First-principles data

formula; symmetry; system; functional; remark; result
BaPt(SO4)2; #12; n-type conduction; r2SCAN + spin-orbit coupling; -; "highest power factor over relaxation time (300 K) 20 ×10¹⁰ W/(m K² s); highest power factor over relaxation time (600 K) 27 ×10¹⁰ W/(m K² s); highest power factor over relaxation time (900 K) 31 ×10¹⁰ W/(m K² s)"
Ba2Y3Si2O8F5; #32; holes; r2SCAN + spin-orbit coupling; The holes are so heavy that they may hop rather than move in bands, which the calculation assumes; "highest power factor over relaxation time (300 K) 7.2 ×10¹⁰ W/(m K² s); highest power factor over relaxation time (600 K) 7.0 ×10¹⁰ W/(m K² s); highest power factor over relaxation time (900 K) 7.3 ×10¹⁰ W/(m K² s)"
Ca2BiSbO6; #146; n-type conduction; r2SCAN + spin-orbit coupling; -; "highest power factor over relaxation time (300 K) 11 ×10¹⁰ W/(m K² s); highest power factor over relaxation time (600 K) 30 ×10¹⁰ W/(m K² s); highest power factor over relaxation time (900 K) 43 ×10¹⁰ W/(m K² s)"
AgCuCdSiTe4; #82; holes; r2SCAN + spin-orbit coupling; The undoped crystal's own electrons and holes change the coefficient by 10 μV/K or more up to 10¹⁸ per cm³ at 600 K and up to 10¹⁹ at 900 K, and the second set's often at heavier doping and lower temperature too. Those values, of which some even have their sign reversed, hang on the gap, and on giving electrons and holes the same relaxation time. r2SCAN usually makes a gap too narrow. HSE06 gives these bands a gap of 0.96 eV; "highest power factor over relaxation time (300 K) 5.2 ×10¹⁰ W/(m K² s); highest power factor over relaxation time (600 K) 20 ×10¹⁰ W/(m K² s); highest power factor over relaxation time (900 K) 38 ×10¹⁰ W/(m K² s)"
LaZn2PN4; #121; n-type conduction; r2SCAN + spin-orbit coupling; -; "highest power factor over relaxation time (300 K) 2.3 ×10¹⁰ W/(m K² s); highest power factor over relaxation time (600 K) 6.2 ×10¹⁰ W/(m K² s); highest power factor over relaxation time (900 K) 11 ×10¹⁰ W/(m K² s)"
RhAs3; Im-3; holes; r2SCAN + spin-orbit coupling; The undoped crystal's own electrons and holes change the coefficient by 10 μV/K or more up to 10¹⁸ per cm³ at 300 K, up to 10¹⁹ at 600 K and up to 10¹⁹ at 900 K, and the second set's often at heavier doping and lower temperature too. Those values hang on the gap, and on giving electrons and holes the same relaxation time. r2SCAN can close a real gap. HSE06 gives these bands a gap of 0.04 eV; "highest power factor over relaxation time (300 K) 1.1 ×10¹⁰ W/(m K² s); highest power factor over relaxation time (600 K) 3.2 ×10¹⁰ W/(m K² s); highest power factor over relaxation time (900 K) 5.7 ×10¹⁰ W/(m K² s)"
xenotime yttrium phosphate; -; n-type conduction; HSE06 + spin-orbit coupling; -; "highest power factor over relaxation time (300 K) 20 ×10¹⁰ W/(m K² s); highest power factor over relaxation time (600 K) 45 ×10¹⁰ W/(m K² s); highest power factor over relaxation time (900 K) 61 ×10¹⁰ W/(m K² s)"
BaErCuS3; #63; holes; r2SCAN + spin-orbit coupling; -; "highest power factor over relaxation time (300 K) 8.1 ×10¹⁰ W/(m K² s); highest power factor over relaxation time (600 K) 20 ×10¹⁰ W/(m K² s); highest power factor over relaxation time (900 K) 29 ×10¹⁰ W/(m K² s)"
Ba2LaZn2TaO8; P4/mmm; holes; HSE06 + spin-orbit coupling; -; "highest power factor over relaxation time (300 K) 7.2 ×10¹⁰ W/(m K² s); highest power factor over relaxation time (600 K) 18 ×10¹⁰ W/(m K² s); highest power factor over relaxation time (900 K) 28 ×10¹⁰ W/(m K² s)"
MgGa2SiAs4; #121; n-type conduction; r2SCAN + spin-orbit coupling; -; "highest power factor over relaxation time (with a coefficient of at least 100 microvolt per K, 600 K) 14 ×10¹⁰ W/(m K² s); highest power factor over relaxation time (with a coefficient of at least 100 microvolt per K, 900 K) 31 ×10¹⁰ W/(m K² s)"
holmium oxychloride; #129; holes; HSE; -; "highest power factor over relaxation time (300 K) 31 ×10¹⁰ W/(m K² s); highest power factor over relaxation time (600 K) 71 ×10¹⁰ W/(m K² s); highest power factor over relaxation time (900 K) 92 ×10¹⁰ W/(m K² s)"
TeSe2; #164; holes; HSE06 + spin-orbit coupling; -; "highest power factor over relaxation time (300 K) 26 ×10¹⁰ W/(m K² s); highest power factor over relaxation time (600 K) 94 ×10¹⁰ W/(m K² s); highest power factor over relaxation time (900 K) 150 ×10¹⁰ W/(m K² s)"
InSnTe; R-3m; holes; HSE06 + spin-orbit coupling; -; "highest power factor over relaxation time (300 K) 3.8 ×10¹⁰ W/(m K² s); highest power factor over relaxation time (600 K) 9.9 ×10¹⁰ W/(m K² s); highest power factor over relaxation time (900 K) 16 ×10¹⁰ W/(m K² s)"
La3ScO6; #148; n-type conduction; HSE06 + spin-orbit coupling; -; "highest power factor over relaxation time (300 K) 16 ×10¹⁰ W/(m K² s); highest power factor over relaxation time (600 K) 27 ×10¹⁰ W/(m K² s); highest power factor over relaxation time (900 K) 35 ×10¹⁰ W/(m K² s)"
MgGa4O7; #15; n-type conduction; HSE06 + spin-orbit coupling; -; "highest power factor over relaxation time (300 K) 2.4 ×10¹⁰ W/(m K² s); highest power factor over relaxation time (600 K) 6.7 ×10¹⁰ W/(m K² s); highest power factor over relaxation time (900 K) 12 ×10¹⁰ W/(m K² s)"
C3H4KN7O; #4; holes; HSE06 + spin-orbit coupling; The holes are so heavy that they may hop rather than move in bands, which the calculation assumes; "highest power factor over relaxation time (300 K) 7.3 ×10¹⁰ W/(m K² s); highest power factor over relaxation time (600 K) 9.9 ×10¹⁰ W/(m K² s); highest power factor over relaxation time (900 K) 11 ×10¹⁰ W/(m K² s)"
CdZnGe2As4; #82; n-type conduction; HSE06 + spin-orbit coupling; -; "highest power factor over relaxation time (with a coefficient of at least 100 microvolt per K, 300 K) 0.84 ×10¹⁰ W/(m K² s); highest power factor over relaxation time (with a coefficient of at least 100 microvolt per K, 600 K) 2.4 ×10¹⁰ W/(m K² s)"
In2GeSe4; #12; n-type conduction; HSE06 + spin-orbit coupling; -; "highest power factor over relaxation time (300 K) 11 ×10¹⁰ W/(m K² s); highest power factor over relaxation time (600 K) 30 ×10¹⁰ W/(m K² s); highest power factor over relaxation time (900 K) 51 ×10¹⁰ W/(m K² s)"
SrLaAgTe2S; #63; holes; HSE06 + spin-orbit coupling; -; highest power factor over relaxation time (with a coefficient of at least 100 microvolt per K, 300 K) 4.9 ×10¹⁰ W/(m K² s)
Cd3BeS4; I-42m; holes; r2SCAN + spin-orbit coupling; -; highest power factor over relaxation time (with a coefficient of at least 100 microvolt per K, 300 K) 18 ×10¹⁰ W/(m K² s)
CuScSeS; #12; n-type conduction; r2SCAN + spin-orbit coupling; The undoped crystal's own electrons and holes change the coefficient by 10 μV/K or more up to 10¹⁸ per cm³ at 900 K, and the second set's often at heavier doping and lower temperature too. Those values hang on the gap, and on giving electrons and holes the same relaxation time. r2SCAN usually makes a gap too narrow. HSE06 gives these bands a gap of 1.63 eV; "highest power factor over relaxation time (300 K) 13 ×10¹⁰ W/(m K² s); highest power factor over relaxation time (600 K) 32 ×10¹⁰ W/(m K² s); highest power factor over relaxation time (900 K) 57 ×10¹⁰ W/(m K² s)"
CuGaS2; Pmn21; electrons; HSE06 + spin-orbit coupling; -; "highest power factor over relaxation time (300 K) 1.7 ×10¹⁰ W/(m K² s); highest power factor over relaxation time (600 K) 7.4 ×10¹⁰ W/(m K² s); highest power factor over relaxation time (900 K) 20 ×10¹⁰ W/(m K² s)"
Ba7Bi4O; C2/m; electrons; r2SCAN + spin-orbit coupling; The undoped crystal's own electrons and holes change the coefficient by 10 μV/K or more up to 10¹⁸ per cm³ at 900 K, and the second set's often at heavier doping and lower temperature too. Those values hang on the gap, and on giving electrons and holes the same relaxation time. r2SCAN usually makes a gap too narrow. HSE06 gives these bands a gap of 1.09 eV; "highest power factor over relaxation time (300 K) 11 ×10¹⁰ W/(m K² s); highest power factor over relaxation time (600 K) 18 ×10¹⁰ W/(m K² s); highest power factor over relaxation time (900 K) 21 ×10¹⁰ W/(m K² s)"
C12H2AgBr2N4; P-1; electrons; r2SCAN + spin-orbit coupling; The undoped crystal's own electrons and holes change the coefficient by 10 μV/K or more up to 10¹⁸ per cm³ at 300 K, up to 10²⁰ at 600 K and up to 10²⁰ at 900 K, and the second set's often at heavier doping and lower temperature too. Those values, of which some even have their sign reversed, hang on the gap, and on giving electrons and holes the same relaxation time. r2SCAN usually makes a gap too narrow. HSE06 gives these bands a gap of 0.55 eV; "highest power factor over relaxation time (300 K) 7.2 ×10¹⁰ W/(m K² s); highest power factor over relaxation time (600 K) 6.6 ×10¹⁰ W/(m K² s); highest power factor over relaxation time (900 K) 3.0 ×10¹⁰ W/(m K² s)"